DFT results

Li/Hf co-doped rocksalt GaN with 8.33% Li and 16.7% Hf on the cation sites, 0 GPa, Ga36Hf8Li4N48 quasirandom supercell, single configuration
functional: r2SCAN+rVV10
crystal volume per cation-sublattice site: 19.82 Å³

cation-codoped polar orthorhombic ZrO2 containing La (6.25% of cation sites) and Ta (6.25% of cation sites), uniform switching through the tetragonal structure, (001) film, ε_biax = -2%, one quasirandom Zr28La2Ta2O64 cell
functional: r2SCAN+rVV10
V/N_cation at the transition state: 33.60 Å³
theoretical band gap (at the transition state): 4.23 eV

wurtzite-type AlN with lithium substituted on 8.33% and tantalum on 8.33% of the cation sites, unstressed, one Al40Li4Ta4N48 SQS, uniform polarity inversion across the flat-layer hexagonal state
functional: r2SCAN+rVV10
V/N_cation at the transition state: 20.31 Å³
c/a ratio at the saddle point: 1.303
theoretical band gap (at the transition state): 1.20 eV

tetragonal (P42/nmc) ZrO2 with Y on 3.12% of the cation sites, Gd on 3.12% of the cation sites and compensating vacancies on 1.56% of the O sites, stress-free, one quasi-random Zr30YGdO63 cell
functional: r2SCAN+rVV10
crystal volume per cation-sublattice site: 33.75 Å³